PBEsol gives Zr2VIn (P4/mmm, #123) (at the lattice parameters of Zr2TaIn) a density of states within about 0.2 eV of the Fermi energy of 1.114 states/eV per atom, a mean Fermi speed of 2.303 10⁵ m/s, a spin polarization around the Fermi energy of -35.33 %, a maximum local spin moment of 0.969 μ_B, a direction-averaged Drude plasma frequency of 3.038 eV and an in-plane Drude plasma frequency of 3.338 eV.

LDA gives Ga4NP2Sb (R3m, #160) (at the lattice parameters of Ga4NP2As) a density of states within about 0.2 eV of the Fermi energy of 0.150 states/eV per atom.

LDA+SOC gives ZrZnIn2 (P4/mmm, #123) (P = 1.5 GPa) a density of states within about 0.2 eV of the Fermi energy of 0.274 states/eV per atom and a mean Fermi speed of 8.084 10⁵ m/s.

SCAN gives ZnScSe2 (R-3m) (on the lattice of MgScSe2) a density of states within about 0.2 eV of the Fermi energy of 0.549 states/eV per atom and a mean Fermi speed of 3.090 10⁵ m/s.

HSE06+D3(BJ) gives SnTe (Cmcm, #63) a density of states within about 0.2 eV of the Fermi energy of 0.095 states/eV per atom.

WC predicts that MnCd3O4 (Pmmm, #47) (remark: not the ground state) has a density of states within about 0.2 eV of the Fermi energy of 0.150 states/eV per atom, a spin polarization around the Fermi energy of 85.11 % and a maximum local spin moment of 4.336 μ_B.

MS-PBEl gives Au3In (Pmm2) a density of states within about 0.2 eV of the Fermi energy of 0.276 states/eV per atom and a mean Fermi speed of 11.58 10⁵ m/s.

HSE06 predicts that Ru2HfGe2 (I4/mmm, #139) has a density of states within about 0.2 eV of the Fermi energy of 0.248 states/eV per atom.

r2SCAN+D3(BJ)-ATM+SOC gives BaSrAlGe (Amm2, #38) a density of states within about 0.2 eV of the Fermi energy of 0.499 states/eV per atom and a mean Fermi speed of 2.856 10⁵ m/s.

LDA predicts that Ti2SnSSe5 (P3m1, #156) has a density of states within about 0.2 eV of the Fermi energy of 0.241 states/eV per atom.

PBEsol gives BaIrNiCu (R3m, #160) ((0001) in-plane biaxial strain of -0.8%) a density of states within about 0.2 eV of the Fermi energy of 0.659 states/eV per atom, an energy difference ΔE with respect to the unstrained lattice of 2.489 meV atom⁻¹ and a mean biaxial stress (tension positive) of -2.496 GPa.

r2SCAN predicts that Ti4GaC2S (P-6m2, #187) has a density of states within about 0.2 eV of the Fermi energy of 0.275 states/eV per atom.

LDA gives TaNb3Mo4 (Pmmm) (+1.6% uniaxial strain along [010]) a density of states within about 0.2 eV of the Fermi energy of 0.622 states/eV per atom.

HSE06 gives RuNiGe2 (P4/mmm, #123) a density of states within about 0.2 eV of the Fermi energy of 0.276 states/eV per atom and a mean Fermi speed of 6.623 10⁵ m/s.

TM gives AlB3Sb4 (R3m, #160) a density of states within about 0.2 eV of the Fermi energy of 0.115 states/eV per atom.

WC predicts that RhNiSi4 (R-3m) has a density of states within about 0.2 eV of the Fermi energy of 0.193 states/eV per atom.